First-principles data

We ran r2SCAN+rVV10 on C6H12CuN4OS2 (Cc) and found that its site moments (Cu) is 0.65 μB.